BaPdGe$_3$ in I4mm, #107, (001) facet, top layer Ba, then Ge by DFT (r2SCAN) → electron work function 2.1 eV